Calculated properties

formula	symmetry	functional	result
YTa3O9	Pnma	r²SCAN	electron density of states mass 2.6 m_e; effective density of conduction states at 300 K 1.1e+20 per cm³; distance to the next conduction band 0.00 eV; hole mass 2.3 m_e; hole density of states mass 2.1 m_e; effective density of valence states at 300 K 7.5e+19 per cm³
tetragonal Ca5Sn3	I4/mcm, tetragonal	r²SCAN	states at the Fermi level per eV per atom of its element (Ca 3d) 0.42; states at the Fermi level per eV per atom of its element (Sn 5s) 0.022; states at the Fermi level per eV per atom of its element (Sn 5p) 1.19
Sr3Pd2Ge3	Cmcm	r²SCAN	resistivity times mean free path along worst axis 33.9 ×10⁻¹⁶ Ω m²
monoclinic NaIn2PaSe4	P2/m, monoclinic	r2SCAN+rVV10	volume 28.0 Å³ per atom
orthorhombic Zr3NiCu2	Cmmm, orthorhombic	r²SCAN	field gradient Vzz (Ni) -1.78 ×10²¹ V/m²; field gradient's asymmetry (Ni) 0.43; quadrupole coupling size (Ni) 6.97 MHz; highest NQR line (Ni) 3.59 MHz; field gradient Vzz (Cu) -0.27 ×10²¹ V/m²; field gradient's asymmetry (Cu) 0.20
orthorhombic Sc5RhPd2	Pbam, orthorhombic	r²SCAN	resistivity times mean free path along worst axis 36.1 ×10⁻¹⁶ Ω m²
rhombohedral Au3In3Sb	R-3, rhombohedral	r²SCAN	theoretical band gap 0.00 eV
hexagonal NaMo3Se3	P6_3/m, hexagonal	r²SCAN	mean Bader charge (Na) 0.89 e; mean Bader charge (Mo) 0.64 e; mean Bader charge (Se) -0.93 e
monoclinic AlCrW2O8	P2/c, monoclinic	r2SCAN+U	electrons per atom (filled shells, Al 3p) 0.6; band centre from the valence band top (filled shells, Al 3p) -6.11 eV; electrons per atom (filled shells, Cr 3d) 4.1; band centre from the valence band top (filled shells, Cr 3d) -3.04 eV; electrons per atom (filled shells, W 5d) 3.2; band centre from the valence band top (filled shells, W 5d) -5.06 eV
rhombohedral KTaBr3Cl3	R3m, rhombohedral	r2SCAN+rVV10	electrons per atom (filled shells, K 3p) 6.0; band centre from the valence band top (filled shells, K 3p) -12.51 eV; electrons per atom (filled shells, Ta 5d) 3.3; electrons per atom (filled shells, Br 4p) 5.3; band centre from the valence band top (filled shells, Br 4p) -1.62 eV; electrons per atom (filled shells, Cl 3p) 5.4
NaHgBrF2	P21/m	r2SCAN+rVV10	mean Bader basin volume (Na) 8.9 Å³; mean Bader basin volume (Hg) 20.4 Å³; mean Bader basin volume (Br) 37.4 Å³; mean Bader basin volume (F) 14.8 Å³
trigonal KCdScCl6	P-31c, trigonal	r2SCAN+rVV10 shifted to the HSE06 gap	onset of direct absorption at 1 per μm 5.28 eV; theoretical onset above band gap 0.00 eV; onset of direct absorption at 10 per μm 5.63 eV; direct absorption at 589 nm 0.00 per μm; efficiency of an ideal solar cell 0.5 μm thick by direct absorption 0.0 %
hexagonal thallium(I) orthoborate	P6_3/m, hexagonal	GW (G0W0 from r2SCAN)	theoretical band gap 2.51 eV
Y2Cu7In3	P2/m	r²SCAN	interband ε2 (3 eV) 11; interband ε2 (5 eV) 7.5
tetragonal CaLaPd5Si2	P4/mmm, tetragonal	r²SCAN	nearest neighbours (Pd–Si) 2.41 Å; nearest neighbours (Si–Si) 2.41 Å; nearest neighbours (La–Pd) 2.99 Å; nearest neighbours (Ca–Pd) 3.17 Å
monoclinic La2Ru2Sn2C	C2/m, monoclinic	r²SCAN	elastic constant (C44) 59.4 GPa; elastic constant (C55) 31.6 GPa; elastic constant (C66) 37.6 GPa; elastic constant (C15) 6.9 GPa; elastic constant (C25) 2.8 GPa; elastic constant (C35) -8.3 GPa